Calculated properties

Compound & Symmetry & System & Functional & Frequency below which phonons contribute 50% of κ$_{L}$ [cm⁻¹] & Frequency below which phonons contribute 90% of κ$_{L}$ [cm⁻¹] \\
\hline
Sr$_{2}$YSbO$_{6}$ & No. 14 & temp. 600 K & r2SCAN meta-GGA & 57 & 217 \\
Ba2Ca(BO3)2 & R-3m & at 300 K & r2SCAN meta-GGA & 104 & 279 \\
Ca2Ru2O7 & Ima2 & at 300 K & r2SCAN meta-GGA & 51 & 297 \\
LaScTeO$_{6}$ & No. 163 & temp. 300 K & r2SCAN meta-GGA & 63 & 238 \\
Ni$_{3}$(AsO$_{4}$)$_{2}$ & No. 64 & temp. 600 K & r2SCAN+U & 77 & 166 \\
MgInAlSe4 & I-4 & at 300 K & r2SCAN+rVV10 & 34 & 66 \\
ordered ZnSn$_{0.5}$Ge$_{0.5}$As$_{2}$ & No. 82 & temp. 300 K & r2SCAN meta-GGA & 42 & 101 \\
Ta2Se & P4/nmm & at 300 K & r2SCAN+rVV10 & 74 & 149 \\
garnet-type Ca$_{3}$Zn$_{3}$Te$_{2}$O$_{12}$ & - & temp. 300 K & r2SCAN meta-GGA & 46 & 106 \\
Ba2AgTaO6 & Fm-3m & at 300 K & r2SCAN meta-GGA & 75 & 217 \\
Sr2FeCrAsO3 & P4/nmm & at 300 K & r2SCAN meta-GGA & 60 & 215 \\
Sr$_{3}$BiN & No. 194 & temp. 300 K & r2SCAN+rVV10 & 52 & 156 \\
ordered Ga$_{1.5}$Al$_{0.5}$O$_{3}$ & No. 2 & temp. 600 K & r2SCAN meta-GGA & 75 & 200 \\
Ba$_{2}$Mg$_{3}$H$_{10}$ & No. 12 & temp. 300 K & r2SCAN meta-GGA & 46 & 215 \\
SrNiPuO$_{6}$ & No. 15 & temp. 300 K & r2SCAN+U & 54 & 122 \\
LaSeF & No. 187 & temp. 600 K & r2SCAN meta-GGA & 76 & 125 \\